Simulation summary

Calculations on Ba4Mn2Hf2O11 (P4_2/mmc) with HSE06 hybrid DFT yield a mean altermagnetic splitting in HSE06 of 0.221 eV.